Computed values

We ran r²SCAN+rVV10 on 4H-SiC(0001), with one H on each top Si atom, after replacing 12.2 H per nm² by Br (0.98 nm² cell) (remark: a rebuilt layer, which a real surface needn't reach; from a provisional projection; on the hexagonally stacked one of this polytype's two terraces) and found that its Br-Si ICOHP (avg.), added Br attached to 1 Si is -7.22 eV and its average Br–Si ICOBI of added Br atoms coordinated to 1 Si is 0.95.